orthorhombic Ir4Co6NiPtAl4 (Fmmm, orthorhombic)
functional: GGA-PBEsol
average distance d_avg from Pt to the 12 nearest atoms: 2.636 angstrom